Simulation summary

Calculations on tetragonal MoKLiO4 (I-4, #82) with r²SCAN yield a CBM effective mass of 3.16 m_0. With PBEsol, we obtain for triclinic Ga4PbCa3O10 (P1, #1) a hole conductivity effective mass (directional harmonic mean) of 1.416 m_0, a GH of 57.90 GPa, a Young's modulus (Voigt–Reuss–Hill average) of 151.9 GPa, a maximum zone-centre vibrational frequency of the computational cell of 705.9 cm-1, a mixing enthalpy with respect to Ima2 Ca2Ga2O5 and Ima2 Pb2Ga2O5 of 3.737 meV/atom and a VRH Poisson's ratio of 0.312. Calculations on Cd4ZnS2Te3 (R3m) with HSE06 yield a calculated Eg of 1.0 eV. With r²SCAN, we obtain for rhombohedral Zn5S2Se2Te (R3m, #160) a mean atomic volume of 23 Å³/atom.